Simulation summary

Within r2SCAN+rVV10, harmonic, BaPtSb (No. 187) (element: Sb) is found to have a single-axis r.m.s. atomic displacement √⟨u²⟩ of Sb at T = 298 K (r2SCAN with van der Waals correction) of 0.106 Å.
Within r2SCAN+rVV10, harmonic, RuRhSb2 (P21/m) (element: Sb) is found to have a single-axis r.m.s. atomic displacement √⟨u²⟩ of Sb at T = 298 K (r2SCAN with van der Waals correction) of 0.064 Å.